With ωB97X-D3(BJ), we obtain for the bimolecular gas-phase addition step HI + CrO2Cl2 → CrO(OH)Cl2I (remark: hybrids probably favor this open-shell state too much) a reaction entropy at 298 K and 1 bar of -121.0 J/(mol K) and a zero-point contribution to the reaction enthalpy of 13.7 kJ/mol. With rev-vdW-DF2, we obtain for the reaction Al(N(CH3)2)(CH3O)* → Al(N(CH3)2)* + CH3O* on Al-terminated D023-ZrAl3(110) (remark: this method missed its lab check) an activation barrier from the adsorbed reactant of 0.79 eV. Calculations on a C atom (bonded to 2 H, N and C; one of 4 alike) of intact adsorbed Hf(NEtMe)4 on amorphous Al2O3 with 7.2 OH per nm² (coverage 0.45 per nm²) with PBEsol ΔSCF on r2SCAN+rVV10 geometries (remark: its lab check passed, but had no case like this; one small patch, and a learned potential made the glass; the surface is metastable, as it has a lower form; at best metastable, as a reacted form is lower) yield a core-level C 1s binding energy (from the vacuum level of the adsorbate-free surface, calibrated to one measured line) of 290.55 eV. With DLPNO-CCSD(T)/CBS//B3LYP-D4 plus ωB97M-V/SMD solvation, we obtain for the aqueous-phase reaction of Si(OH)3-OH with water that breaks the Si–O bond (no further explicit waters, etchant at 1 mol/L, an alternative to the lowest path found, associative path) (remark: this method missed its lab check) a Gibbs energy barrier at 25 °C (largest rise from the reactants or any minimum reached first) of 149.7 kJ/mol. Calculations on Ir_Zn in wurtzite ZnO with HSE06 hybrid DFT yield a lower bound on the Huang Rhys factor (hole capture at charge +1) of 17.4 and a classical barrier to nonradiative capture (hole capture at charge +1) of 0.05 eV. With HSE06 on r2SCAN+rVV10 geometries, we obtain for polar orthorhombic (Pca21) HfO2 with N on 3.12% of the anion sites and F on 3.12% of the anion sites (stress-free, Hf32O60N2F2 cell, uniform polarization reversal with the polar and spacer layers swapping roles) (remark: not checked against measurements; may be too low, as this method's own top may lie elsewhere; another path to the same state is lower) a switching barrier of 71.7 meV per formula unit. With r2SCAN+rVV10, we obtain for the reaction AsH3(g) → AsH2* + H* (dissociative adsorption; AsH2 goes to the Al atom and H to the Sb atom) at two bonded surface atoms (bare Al and bare Sb) on clean (110)-oriented AlSb surface (periodic surface cell, 1.61 nm²) a Bader charge of the reacting Sb atom at the transition state of -1.07 e, a Bader charge of the reacting Al atom at the transition state of 1.85 e, a Bader charge of the reacting As atom at the transition state of 0.17 e and a Bader charge of the reacting H atom at the transition state of -0.46 e. With r2SCAN meta-GGA, we obtain for Rh_Zr in polar orthorhombic ZrO2 a Bader charge of the Rh atom (defect charge -5) of -0.11 e. Calculations on the etch step (*N)2(*NH)SiF + HF(g) → (*N)(*NH)SiF2 + *NH (HF breaking the Si-N back bond (to *N)) on (0001) face of beta-Si3N4 bearing 6.0 fluorine atoms and 6.0 NH groups per square nanometer (supercell cross-section 1.50 nm²) with RPBE//r2SCAN+rVV10 (remark: not checked against measurements) yield an adsorption energy before reaction (negative if bound) of 0.02 eV. With harmonic transition-state theory on rev-vdW-DF2, we obtain for the reaction Rh(Me-amd)(CO)2* → Rh(CO)2* + Me-amd* on Rh(111) precovered with 5.1 C2H5 per nm² (1.57 nm² cell, Me-amd: N,N'-dimethylacetamidinate) (remark: this method missed its lab check on clean surfaces' barriers; any barrier to entering the layer is left out; no saddle, and the path may rise further; may be too fast, as any rise to the separated fragments isn't counted) a log10 of the reaction probability per collision from the gas (300 °C, if the layer doesn't block it) of -7.9. Calculations on an O atom (bonded to 2 In and 2 Zn; 3.53 Å from the defect) at an O vacancy holding two H (charge +2; as one H on metal and a hydroxyl; the missing O was bonded to 3 In; nearest metals In at 2.0 Å, In at 2.1 Å, In at 2.3 Å, Zn at 3.4 Å and In at 3.6 Å) in amorphous In-Zn-O with In:Zn = 5:1 with LAK on r2SCAN geometries (remark: such values missed their lab check; a learned potential made the glass) yield a quadrupole coupling C_Q of ¹⁷O of 1.99 MHz. With PBEsol on r2SCAN+rVV10 geometries, we obtain for a wurtzite-phase Al0.67Sc0.33N (0001) layer between two grounded Ti-terminated TiN (111) contacts (8 cation planes thick, ordered alloy with zigzag chains of the rarer cation, rock-salt TiN strained to fit the film, abrupt single-domain model, with 1/3 H added for each outermost cation at its top interface, polarized away from the top interface) (remark: not checked against measurements; the electrode is strained by up to 5.6%) a shift of the top interface's electron barrier from the stoichiometric interface's of 0.02 eV. With PBEsol ΔSCF on r2SCAN+rVV10 geometries, we obtain for an F atom (bonded to W; F-W 1.87 Å) of intact adsorbed WF6 on bare Al(111) surface (θ = 0.91 nm⁻²) (remark: not checked against measurements; partly dissociated, with a bond stretched by over 18%; at best metastable, as a reacted form is lower) a core-level F 1s binding-energy shift (relative to F bonded to W in gaseous WF6, after adding the adsorbate-free surface's work function) of -5.01 eV. With HSE06 on r2SCAN geometries, we obtain for an O atom (bonded to 2 In and 2 Zn; 3.91 Å from the defect) at an O vacancy holding one H (charge +1; as H on metal; the missing O was bonded to 1 In and 2 Zn; nearest metals Zn at 1.7 Å, Zn at 1.9 Å, In at 2.2 Å, Zn at 3.3 Å and Zn at 3.5 Å) in amorphous In-Zn-O with In:Zn = 1:1 (remark: such values missed their lab check; a learned potential made the glass) a quadrupole coupling C_Q of ¹⁷O of -2.76 MHz. Calculations on a Ga atom (bonded to 4 O; 3.96 Å from the defect) at an O vacancy holding one H (charge -1; as H on metal; the missing O was bonded to 2 In, 1 Ga and 1 Zn; nearest metals In at 1.8 Å, Zn at 1.9 Å, Ga at 2.3 Å, In at 2.6 Å and Zn at 3.0 Å) in am-InGaZnO4 with r2SCAN meta-GGA (remark: such values missed their lab check; a learned potential made the glass; it may ionize in a larger cell; metals trap two of the electrons, and in HSE06 such forms are almost never as stable as charge +1) yield a quadrupole coupling C_Q of ⁷¹Ga of 26.3 MHz and a field-gradient asymmetry η of 0.86. With harmonic transition-state theory on r2SCAN+rVV10//rev-vdW-DF2, we obtain for opening of the adsorbed cyclo[CCCHCHCHCH] ring into CCHCHCHCHC* on Si-terminated Mo5Si3(110) (remark: the same calculation in rev-vdW-DF2 missed its lab check on barriers) a log10 of the forward rate constant in s⁻¹ (200 °C) of -3.5, a log10 of the forward rate constant in s⁻¹ (300 °C) of -0.5, a log10 of the forward rate constant in s⁻¹ (400 °C) of 1.6 and a log10 of the backward rate constant in s⁻¹ (300 °C) of 4.4. Calculations on the solution-phase equilibrium [Ba(OH)(H2O)7]⁺ ⇄ [Ba(OH)2(H2O)6] + H⁺ (solvent: water) with r2SCAN-D4/SMD//B3LYP-D4 with no outer waters and a literature proton hydration energy (remark: the same calculation in ωB97M-V/SMD missed its lab check; the method's mean absolute error on like measurements is 4.0 log units) yield a pKa at 25 °C of 15.5. Calculations on Hf_Si in NiSi2 (space group Fm-3m) with RPBE on r2SCAN geometries (remark: not checked against measurements) yield a solution energy (against bulk Hf and bulk Si) of 0.10 eV. Calculations on Zr_Y–Zr_Y in cubic Y2O3 (space group Ia-3) (charge -1, spin 1/2, on the Y site with 6 O at a mean 2.28 Å and the Y site with 6 O at a mean 2.28 Å, about C1 symmetry, nucleus: Zr with 6 O at 2.16 to 2.26 Å, part of the defect and with the most spin) with HSE06 hybrid DFT (remark: hardly checked against measurements for such a metal; much of the isotropic part may be the PAW potential's error; the isotropic part is numerically unsure by about 3 MHz; the orbital term is left out, and may be large; the isotropic part lacks core polarization) yield a principal ⁹¹Zr hyperfine value (smallest in size) of -57.8 MHz, a principal ⁹¹Zr hyperfine value (middle in size) of -59.2 MHz and a principal ⁹¹Zr hyperfine value (largest in size) of -90.3 MHz. Calculations on Ru(chd)(CO)3 adsorbed on Ru(10-15) precovered with 5.9 NH per nm² (1.69 nm² cell, chd: 1,3-cyclohexadiene) with optB88-vdW//rev-vdW-DF2 (remark: the same calculation in rev-vdW-DF2 missed its lab check on clean surfaces; the layer rearranges into a higher form than its reference, and a lower one may exist; an adsorbed state may be short-lived; the search may have missed a lower arrangement of the layer) yield an adsorption energy (negative if bound) of -2.75 eV. Calculations on a Si atom (bonded to 3 O at 1.63 to 1.64 Å and 1 Si at 2.33 Å; 1.3 Å from the defect's centre; 5.2 Å into the amorphous SiO2 from the interface) at an O vacancy (charge 0; 5.8 Å into the amorphous SiO2 from the interface) in a stack of orthorhombic Hf0.5Zr0.5O2(100) on amorphous SiO2 with r2SCAN ΔSCF on HSE06 geometries (remark: atoms' shifts narrowly missed their lab check; one small model of the interface; the alloy is an ordered stand-in; the frozen core made Si's shifts 12% too large in test molecules) yield a core-level Si 2p binding-energy shift (relative to the same atom without the defect) of -0.71 eV. With DD-PBE0 on HSE06 geometries, we obtain for Si_Hf–Cu_i in monoclinic HfO2 (charge +2, spin 1/2, about C1 symmetry, nucleus: O with 1 Si at 1.84 Å, 1 Cu at 1.91 Å and 2 Hf at 2.40 to 2.42 Å, 1.91 Å from the atom with the most spin) an isotropic ¹⁷O hyperfine coupling a of -30.7 MHz, an axial ¹⁷O hyperfine coupling b (A∥ = a + 2b) of -18.3 MHz, a quadrupole coupling eQVzz/h of ¹⁷O of 5.01 MHz and a net spin on the atom (in its Voronoi cell) of 0.099 electrons. Calculations on gaseous Ti(OEt)2 (name: diethoxotitanium) with CCSD(T)//ωB97X-D3(BJ) (remark: not checked against measurements) yield a vertical ionization energy of 6.49 eV, an adiabatic ionization energy of 6.24 eV, a vertical electron affinity of 0.53 eV, an adiabatic electron affinity of 0.59 eV and an anion vertical detachment energy of 0.61 eV. Calculations on the aqueous conversion of [Ru(C3H2O4)2(H2O)2]²⁻ (octahedral, singlet, ligand bound by 4 carboxyl O) to [Ru(C3H2O4)2(H2O)3]²⁻ (octahedral, singlet, ligand bound by 3 carboxyl O) (balanced by liquid water; ligand, in any protonation state: malonate) with ωB97M-V/SMD//B3LYP-D4 with no outer waters (remark: not checked against measurements) yield a standard Gibbs energy change at 25 °C of 18.9 kJ/mol.